Computed values

1. AlN(0001), with NH2 on three in four of the top Al atoms and NH3 on the rest, surface N atom (bonded to 2 H and Al, and to Al of the adsorbate; accepting an H bond from N, donating 2 H bonds to N; 0.1 Å above the adsorbate-free surface's top heavy atom) beside intact adsorbed AlMe2Cl, coverage 1.00 per nm²: r²SCAN ΔSCF on r²SCAN+rVV10 geometries (remark: its lab check passed, but had no case like this; the slab has an unscreened polarization field) relaxation contribution to the N 1s chemical shift with respect to the substrate peak 0.66 eV